{"formula": "free-standing pentagonal PdSe2 ML with Ru on one Pd site", "xc": "rev-vdW-DF2", "stable defect charge q (EF = midgap) [e]": 0.00}